RuSi [Pm-3m], Ca on Si's site, rich limits set by the pure elements or spontaneous vacancies, ignoring other compounds by RPBE on r2SCAN geometries (remark: not checked against measurements; may not be converged with the cell's size) => Ca impurity formation energy in the Ru-rich limit, referenced to bulk Ca 1.06 eV, Ca impurity formation energy in the Si-rich limit, referenced to bulk Ca 1.53 eV
CH$_{2}$CH$_{2}$I on PF$_{3}$-precovered Rh(111) (3.0 PF$_{3}$/nm²), A = 1.01 nm² by optB88-vdW//rev-vdW-DF2 (remark: the same calculation in rev-vdW-DF2 missed its lab check on clean surfaces; an adsorbed state may be short-lived) => formation energy relative to CH$_{4}$(g), HI(g) and H$_{2}$(g) 0.68 eV
amorphous In-Ga oxide (In:Ga = 1:5), O atom (neighbours Ga at 1.84 Å (which has 4 O), Ga at 1.96 Å (5 O), In at 2.12 Å (5 O)), defect-free, quenched sample 7 by r2SCAN ΔSCF (remark: not checked against measurements; a learned potential made the glass) => E$_{B}$(O 1s) − ⟨E$_{B}$(O 1s, defect-free film)⟩ -0.24 eV
isolated Zn adatom on the (101) surface of α-cristobalite SiO$_{2}$ carrying 4.9 F atoms per nm², before reaction with the surface by HSE06+D3(BJ)//r2SCAN+rVV10 (remark: the same calculation in r2SCAN+rVV10 missed its lab check) => adatom adsorption energy vs. free atom, sign chosen so that positive means bound 0.24 eV
Si$_{3}$H$_{8}$* + Br* -> SiH$_{3}$SiH$_{2}$SiH$_{2}$* + HBr* on Si/Ti-terminated C54 TiSi$_{2}$ (131) (lattice parameters a < b < c) by rev-vdW-DF2 (remark: not checked against measurements; a bond is so stretched that an adsorbate may be little more than its pieces) => ΔE$_{rxn}$ (species adsorbed separately) 1.05 eV
otherwise clean α phase of the c(4×4) reconstruction of GaAs(001), reaction C(CH3)3* → H* + CH2C(CH3)2(g) (β-hydride elimination; the group's β H atom goes to a surface Ga atom that is two bonds from its site) at the two atoms of one dimer (Ga-C(CH3)3 and bare As), middle dimer in its block, cell area 1.28 nm² by r2SCAN+rVV10 (remark: not checked against measurements) => E$_{rxn}$ to fully separated products 1.70 eV, E$_{rxn}$, adsorbed final state, no desorption 0.63 eV, desorption energy E$_{des}$ (gaseous product) 1.07 eV
MFM capacitor at V = 0 (film: Pca21 Hf$_{0.5}$Zr$_{0.5}$O$_{2}$ (001), both electrodes: Mo (110)), 8 cation monolayers, ordered alloy, bcc Mo electrodes strained to the film's in-plane lattice, abrupt single-domain, P up relative to a cubic fluorite reference, one H added between cation planes 6 and 7 numbered from the bottom, 1 per 79 Å², neutral supercell by r2SCAN+rVV10 (remark: not checked against measurements) => electrons transferred from defect to bottom-electrode atoms (Bader) 0.04, number of electrons accepted from the defect by the atoms of the top electrode itself, from Bader charge analysis 0.22, Bader charge of the added H 0.60 e
surface step Pt(CH$_{2}$CHCH$_{2}$)$_{2}$* + O* → Pt(CH$_{2}$CHCH$_{2}$)(CH$_{2}$CCH$_{2}$)* + OH* on the (111) face of platinum by r2SCAN+rVV10//rev-vdW-DF2 (remark: the same calculation in rev-vdW-DF2 missed its lab check) => E$_{a}$ relative to separately adsorbed reactants 1.37 eV
Hf$_{0.5}$Zr$_{0.5}$O$_{2}$ in the tetragonal P42/nmc phase with 6.25% lanthanum and 3.12% tungsten substitution on the cation sublattice, zero external stress, random alloy modelled by one Zr$_{15}$Hf$_{14}$La$_{2}$WO$_{64}$ SQS by DFT-LDA (remark: the same calculation in r2SCAN+rVV10 missed its lab check) => one third of the trace of the static dielectric tensor at fixed strain 39.6, smallest eigenvalue of the static ε$_{r}$ tensor at zero strain change 23.2, middle principal static relative permittivity at fixed strain 45.4, largest principal static ε$_{r}$ at constant strain 50.2
aqueous-phase scission of the indium–oxygen bond in InF$_{2}$(H$_{2}$O)-OIn(OH)$_{2}$(H$_{2}$O) (a molecular model for In$_{2}$O$_{3}$) by H$_{3}$PO$_{4}$, 3 additional explicit water molecules, 1 M etchant, pathway in which the metal first binds the incoming group by r2SCAN-D4/SMD//B3LYP-D4 (remark: this method missed its lab check; includes the metal's uptake of water; the metal may hold too few waters; forms with a further bridge, which can be much lower, were left out) => Gibbs energy change ΔG for forming the prereaction complex from the separated reactants at 25 °C -120.0 kJ mol⁻¹, free energy of the In–O bond-forming transition state TS1 relative to the isolated reactants at 25 °C -105.4 kJ mol⁻¹, free energy at 25 °C of the intermediate with the bond unbroken and a new non-aqua ligand on the metal centre, relative to the isolated reactants -136.4 kJ mol⁻¹, relative Gibbs energy of TS2 (In-O cleavage and H transfer, 25 °C, separated reactants = 0) -112.1 kJ mol⁻¹, ΔG of the product complex vs. separated reactants (25 °C) -113.2 kJ mol⁻¹
a-InGaZnO$_{4}$ (low density, 5.24 g/cc), O atom (of those within 4 Å) whose 1s level changes most at an O vacancy (charge +2) by r2SCAN ΔSCF (remark: not checked against measurements; a learned potential made the glass; without the cell's charged background, about 0.2 eV higher per unit of positive charge; some sites aren't minima in HSE06; most sites include a lasting rearrangement of the glass) => O 1s core-level shift (CLS) averaged over 35 sites and referenced to the mean O binding energy in the defect-free film 0.35 eV, O 1s BE shift vs. the defect-free film's O mean (lowest of 35 sites) -1.04 eV, O 1s core-level binding energy shift relative to the O average in the defect-free film (maximum over 35 sites) 1.34 eV, average O 1s binding energy of the 3 sites bonded to 2 In and 1 Ga minus the average for O in the defect-free film 0.71 eV
amorphous gallium zinc oxide with an atomic Ga:Zn ratio of 1:1, O atom (bonded to 1 Ga and 3 Zn; 3.04 Å from the defect) at an O vacancy (charge 0; the missing O was bonded to 2 Ga and 1 Zn; nearest metals Ga at 1.5 Å, Ga at 1.7 Å, Zn at 2.5 Å, Ga at 3.5 Å and Ga at 3.8 Å) by r²SCAN (remark: not checked against measurements; a learned potential made the glass; with the core hole its sign may differ) => O 1s XPS binding energy shift (initial-state approximation) referenced to the mean of all O sites in the defect-free film 0.41 eV, O 1s BE shift (initial state only, same atom, defective minus pristine) -0.13 eV
hexagonal BN, (B$_{\mathrm{N}}$ + B$_{\mathrm{N}}$) complex, at the measured lattice, charge 0, atom: B with 4 B at 1.53 to 1.75 Å, part of the defect by PBEsol ΔSCF on r2SCAN geometries (remark: such values missed their lab check, which had only other elements) => B 1s core-level shift relative to the perfect crystal -2.92 eV
Ge(111), with one H on each top Ge atom, etch step I(g) → I (on its neighbour Ge), with the surface's Ge-Ge (the named bond) parted, which frees GeI3 (the first reaction of I• near the Ge-Ge back bond of (*Ge)GeI3), 1.25 nm² cell by transition-state theory on HSE06-D3(BJ)//r2SCAN+rVV10 with a ωB97M-V cluster correction (remark: r2SCAN+rVV10 missed its lab check on barriers; a barrierless path may exist; a lower path may exist; another bond may react more easily; semilocal DFT tends to lower or remove radicals' barriers; without the halogen atom's spin-orbit coupling) => log10 of the gas-surface reaction rate per open site in s⁻¹ at 1 Torr and 25 °C, gas phase as the initial state -5.4, log10 of the gas-surface reaction rate per open site in s⁻¹ at 1 Torr and 250 °C, gas phase as the initial state -1.4, log10 of the gas-surface reaction rate per open site in s⁻¹ at 1 Torr and 600 °C, gas phase as the initial state 0.9
α-Al2O3 [R-3c], Pt on Al's site, in its lowest form at each charge by r²SCAN (remark: not checked against measurements) => V$_{rel}$ (q = -1, E$_{F}$ = VBM) 12.7 Å³, relaxation volume of the defect with charge -1, electron chemical potential at the CBM 4.7 Å³
elementary step N(CH$_{3}$)$_{2}$* → CH$_{3}$NCH$_{2}$* + H* on the Al termination of Al$_{3}$Ta(110) at 8.6 nm⁻² O precoverage, A = 1.4 nm² by r2SCAN+rVV10//rev-vdW-DF2 (remark: the same calculation in rev-vdW-DF2 missed its lab check on clean surfaces' barriers; the layer has a lower arrangement that the search missed; the surface itself rearranges; counts from the reactant's rearranged layer; the search may have missed a lower arrangement of the layer) => E$_{TS}$(covered) − E$_{TS}$(clean), both relative to the gas phase -0.53 eV
HfO2 [Pca21], C on O's site next to Ti on Hf's site, charge +1, spin 1/2, on the O site with 3 Hf at a mean 2.10 Å, about C1 symmetry, nucleus: Hf with 7 O at 2.04 to 2.42 Å, 3.23 Å from the atom with the most spin by HSE (remark: this charge is never the stable one; the electron may be partly the host's own) => atomic spin population (Voronoi partitioning) 0.007 electrons, PAW-sphere s spin population of the atom 0.001 electrons, p contribution to the site's PAW-sphere spin magnetisation 0.001 electrons, d contribution to the site's PAW-sphere spin magnetisation 0.004 electrons
H-terminated 4H-SiC(000$\bar{1}$) (one H per top C) with 1.0 H per nm² replaced by F, reaction H(surface) + 1/2 F2(g) → F(surface) + 1/2 H2(g), cell area 0.98 nm² by HSE06//r2SCAN+rVV10 (remark: r2SCAN+rVV10 missed its lab check on metals; on the hexagonally stacked one of this polytype's two terraces) => mean ΔE$_{rxn}$ from zero up to this coverage -1.33 eV
gaseous RhOF2, name: difluorooxorhodium by binary-encounter-Bethe (BEB) theory on G0W0 levels//ωB97X-D3(BJ) (remark: not checked against measurements) => total electron ionization cross section at 12 eV 0.0335 Å², total electron ionization cross section at 15 eV 0.434 Å², total electron ionization cross section at 20 eV 1.96 Å², total electron ionization cross section at 30 eV 4.59 Å², total electron ionization cross section at 50 eV 7.24 Å², total electron ionization cross section at 70 eV 8.27 Å²
the reaction C2H5* → C2H4* + H* on Al-terminated NiAl(100) by harmonic transition-state theory on optB88-vdW//rev-vdW-DF2 (remark: the same calculation in rev-vdW-DF2 missed its lab check on barriers) => log10 k$_{fwd}$ (s⁻¹) at 200 °C 2.3, log10 k$_{fwd}$ (s⁻¹) at 300 °C 4.0, log10 k$_{fwd}$ (s⁻¹) at 400 °C 5.1, log10 of the reverse rate constant in s⁻¹ at 300 °C, per site at unit coverages -0.5
GaN (0001) slab carrying 0.75 F per top Ga plus 7.6 adsorbed HF per nm², cell area 1.05 nm² by RPBE//r2SCAN+rVV10 (remark: a rebuilt layer, which a real surface needn't reach; the polar slab has an unscreened field) => vacuum potential energy step change from the unmodified surface, relative to the deep-slab potential -0.32 eV
clean AlN(000-1)-2×2 with Al adatoms, reaction AlCl3(g) → AlCl2* + Cl* (dissociative adsorption; AlCl2 goes to the N rest atom and Cl to the Al adatom) at an adatom and the nearest rest atom (bare Al and bare N), 1.00 nm² cell by r2SCAN+rVV10 (remark: charges from the smooth valence density) => Bader charge on the reacting N atom in the transition state -2.40 e, Bader charge on the reacting Cl atom in the transition state -0.83 e
one sulfur atom introduced into the amorphous Ti$_{37}$Al$_{27}$C$_{36}$ structure, ensemble average over cells, tunneling effects ignored by PBEsol + harmonic transition-state theory on rescaled r2SCAN geometries and vibrations (remark: not checked against measurements; a site's energy may be too low, if the glass itself settled; a cell of the glass isn't fully settled; the settled glass's own saddles weren't calculated, which makes the barrier unsure; a most stable site has a host atom moved to another place, and a lower one may have been missed; mostly host atoms move at a saddle, so the prefactor is poor; the glass itself settled at a site, which makes this unsure; for H in metallic glasses such barriers are mostly above the measured ones; a learned potential made the glass; may be off by several orders of magnitude) => log₁₀[D(25 °C)/(m²/s)] -42.7, log₁₀[D(100 °C)/(m²/s)] -35.4, log₁₀[D(400 °C)/(m²/s)] -22.6
Mo$_{2}$C [Pbcn], chlorine interstitial migration by RPBE on rescaled r2SCAN geometries (remark: not checked against measurements; the lowest interstitial has a host atom off its site, which may take a high barrier to reach; in the undisturbed crystal it would dissolve less, bind to vacancies more strongly and perhaps move faster; the small cell strains the saddle, raising its energy; reaching this path from the most stable site may cost more) => E$_{m}$ along [001] (no ZPE) 0.63 eV, diffusion barrier along [001] with r2SCAN zero-point correction 0.61 eV